Fm-3m Au(111) on C2 BaTi2O5(001) | r2SCAN+rVV10 with HSE06 band edges (remark: this method failed a lab check: a barrier's change between two metals on one substrate) | n-SBH 2.14 eV | p-SBH 1.43 eV
monolayer MoSi2N4 on Ti(0001) | r2SCAN+rVV10 with HSE06 band edges (remark: this method failed a lab check: a barrier's change between two contacts, against spectra) | n-SBH 0.196 eV | p-SBH 2.181 eV
Ni4B3/GaAs (110) Schottky junction | r2SCAN with HSE06 band edges (remark: this method failed its lab check) | n-SBH 0.53 eV | p-SBH 0.69 eV
NiAl(110) on Zr-ended SrZrO3(010) (orthorhombic perovskite structure) | r2SCAN+rVV10 with HSE06 band edges | n-SBH 1.92 eV
Pm-3m NbIr3(111) on Pnma SnSe(100) | r2SCAN+rVV10 with HSE06 band edges (remark: this method failed a lab check: a barrier's change between two metals on one substrate) | n-SBH 0.22 eV | p-SBH 0.76 eV
Sn(100) on TiO2(001) (anatase structure) | r2SCAN+rVV10 with HSE06 band edges | n-SBH 0.03 eV
Sn0.9Mg0.1O1.9/GaN heterojunction | r2SCAN with hybrid band edges (remark: a learned potential made the glass; this method failed a lab check: barrier for electrons) | electron barrier height -1.107 eV
NbRh3/ZnO (10-10) Schottky junction | r2SCAN with HSE06 band edges (remark: this method failed its lab check) | n-SBH 0.04 eV | p-SBH 2.46 eV
I4/mmm Mn2Au(103) on I-42d ZnSnSb2(100) | r2SCAN+rVV10 with HSE06 band edges (remark: this method failed a lab check: a barrier's change between two metals on one substrate) | n-SBH 0.40 eV | p-SBH -0.03 eV
Li (110) on MgAl2O4 (001) | r2SCAN+rVV10 with HSE06 band edges | n-SBH 1.68 eV
Ni5Ga3/β-Ga2O3 (010) Schottky junction | r2SCAN with HSE06 band edges (remark: this method failed its lab check) | n-SBH 0.91 eV | p-SBH 3.27 eV
Re/Ge (001) Schottky junction | r2SCAN with HSE06 band edges | n-SBH 0.59 eV | p-SBH 0.06 eV
Ho/4H-SiC (000-1) Schottky junction | r2SCAN with HSE06 band edges (remark: this method failed its lab check; 4f levels left out) | n-SBH 2.19 eV | p-SBH 0.94 eV
Cu3Au (111) on tetragonal zirconia-structured HfO2 (101) | r2SCAN+rVV10 with HSE06 band edges | n-SBH 2.36 eV
Pm-3n Nb3Ge(111) on P-3m1 ZrS2(0001) | r2SCAN+rVV10 with HSE06 band edges (remark: this method failed a lab check: a barrier's change between two metals on one substrate) | n-SBH 0.24 eV | p-SBH 1.43 eV
hexagonal MnSb (10-10) contact on hexagonal SrCuAs (10-12) | r2SCAN+rVV10 with HSE06 band edges (remark: this method failed a lab check: a barrier's change between two metals on one substrate) | n-SBH 0.56 eV | p-SBH -0.04 eV
Cr (110) on Sc2Si2O7 (111) | r2SCAN+rVV10 with HSE06 band edges (remark: the interface didn't stay intact) | n-SBH 1.83 eV
cubic PdCu3 (100) contact on monoclinic TaON (100) | r2SCAN+rVV10 with HSE06 band edges (remark: this method failed a lab check: a barrier's change between two metals on one substrate) | n-SBH 0.35 eV | p-SBH 2.73 eV
Tm0.7La0.3O1.29N0.14/GaN heterojunction | r2SCAN with hybrid band edges (remark: a learned potential made the glass; this method failed a lab check: barrier for electrons; 4f levels left out) | electron barrier height 1.666 eV
bcc Cr (110) contact on half-Heusler ZrCoBi (110) | r2SCAN+rVV10 with HSE06 band edges (remark: this method failed a lab check: a barrier's change between two metals on one substrate) | n-SBH 0.41 eV | p-SBH 0.89 eV
NiSi/Si interface with NiSi(100) ∥ Si(111) | HSE (remark: an idealized interface; the same calculation in r2SCAN failed its lab check) | electron barrier height 0.46 eV | hole Schottky barrier height 0.69 eV
hexagonal PtSn (10-11) contact on zircon-type ZrSiO4 (100) | r2SCAN+rVV10 with HSE06 band edges (remark: this method failed a lab check: a barrier's change between two metals on one substrate) | n-SBH 2.28 eV | p-SBH 4.21 eV
hexagonal Nd (0001) contact on SiO2 (101) (I-42d) | r2SCAN+rVV10 with HSE06 band edges (remark: this method failed a lab check: a barrier's change between two metals on one substrate; 4f levels left out) | n-SBH 1.85 eV | p-SBH 5.98 eV
hexagonal WB2 (0001) contact on wolframite InNbO4 (110) | r2SCAN+rVV10 with HSE06 band edges (remark: this method failed a lab check: a barrier's change between two metals on one substrate) | n-SBH 0.99 eV | p-SBH 3.88 eV
hexagonal Zr (0001) contact on monoclinic La2Si2O7 (011) | r2SCAN+rVV10 with HSE06 band edges (remark: this method failed a lab check: a barrier's change between two metals on one substrate) | n-SBH 2.51 eV | p-SBH 4.44 eV
HfN/InP (110) Schottky junction | r2SCAN with HSE06 band edges (remark: this method failed a lab check: a barrier's change between two contacts on one III–V crystal; this method failed a lab check: a barrier's change between two nitrides or other such compounds on Si or Ge) | n-SBH 0.32 eV | p-SBH 1.02 eV
PtSn2/F-terminated diamond (111) Schottky junction | r2SCAN with HSE06 band edges (remark: this method failed its lab check) | n-SBH 0.79 eV | p-SBH 4.51 eV
Y on BeTe(110) | r2SCAN with HSE06 band edges (remark: this method failed a lab check: a barrier's change between two contacts on one III–V crystal; this method failed a lab check: a barrier's change between two nitrides or other such compounds on Si or Ge) | n-SBH 0.94 eV | p-SBH 1.46 eV
Ti0.7Ba0.3O1.46N0.16/GaN heterojunction | r2SCAN with hybrid band edges (remark: a learned potential made the glass; this method failed a lab check: barrier for electrons) | electron barrier height 1.176 eV
CoAl/Si (001) Schottky junction | r2SCAN with HSE06 band edges (remark: this method failed its lab check) | n-SBH 0.55 eV | p-SBH 0.57 eV
cubic TiC (100) contact on SiO2 (001) (I-42d) | r2SCAN+rVV10 with HSE06 band edges (remark: this method failed a lab check: a barrier's change between two metals on one substrate) | n-SBH 3.97 eV | p-SBH 3.85 eV
orthorhombic YGe (001) contact on monoclinic La2Si2O7 (001) | r2SCAN+rVV10 with HSE06 band edges (remark: this method failed a lab check: a barrier's change between two metals on one substrate) | n-SBH 2.32 eV | p-SBH 4.63 eV